Computed values

compound  space group  case  method  result
HfPtGe  Pnma  -  r²SCAN  bulk modulus 190 GPa
Zr₂Sb  I4/mmm  -  r²SCAN+rVV10  formation energy -0.77 eV per atom
(301)-oriented K₂ZnSnTe₄ surface  I4̄2m  -  r²SCAN+rVV10  surface energy 0.41 J/m²
CaMoO₃  Pnma  -  r²SCAN+U+rVV10  magnetic moment 0.00 μB per atom
Ag2InBSe4  I-4  -  an optimally tuned hybrid with spin-orbit coupling  calculated band gap 1.84 eV
SrCuF₄  I4/mcm  -  HSE06  electronic permittivity 2.22; lowest optical vibration at Γ 84 cm⁻¹; highest vibration at Γ, with the longitudinal shift 546 cm⁻¹
(101̄1)-oriented Mg₄NiRh surface  P6₂22  NSP calculation  r²SCAN+rVV10  work function 3.69 eV
MgV₂O₅  Cmcm  -  r²SCAN+U  volume 12.6 Å³ per atom